Simulation summary

formula & space group & theory & remark & magnetic moment per atom [Bohr magnetons per atom] \\
\hline
LaRuSi & P4/nmm, No. 129 & DFT (PBE) & - & 0.00 \\
Rb$_{3}$AuSi$_{4}$ & Pmmn, No. 59 & r²SCAN+rVV10 & - & 0.00 \\
MnNi$_{3}$Al$_{2}$ & P$\bar{3}$m1, No. 164 & DFT (r2SCAN) & - & 0.00 \\
Cs$_{3}$Mn$_{4}$Sb$_{2}$Cl$_{17}$ & P$\bar{3}$m1, No. 164 & r²SCAN+U+rVV10 & the magnetic order is undecided & 0.77 \\
UN$_{2}$ & Pnma, No. 62 & DFT (r2SCAN) & - & 0.00 \\
Au$_{4}$Pd$_{3}$Tb & P-42m, #111 & DFT (r2SCAN) & 4f moments left out & 0.00 \\
Na$_{4}$Si$_{5}$N$_{8}$ & C2, No. 5 & DFT (r2SCAN) & - & 0.00 \\
BaTeO$_{3}$ & P2$_{1}$/m, No. 11 & r²SCAN+rVV10 & - & 0.00 \\
KMgZr$_{2}$F$_{11}$ & Cm, No. 8 & DFT (r2SCAN) & - & 0.00 \\
LiCoP$_{3}$O$_{9}$ & P1, No. 1 & r²SCAN+U & the magnetic order is undecided & 0.21 \\
BaTiSe$_{3}$ & C222$_{1}$, No. 20 & DFT (r2SCAN) & - & 0.00 \\
Rb2BiAs & P212121 & r²SCAN+rVV10 & - & 0.00 \\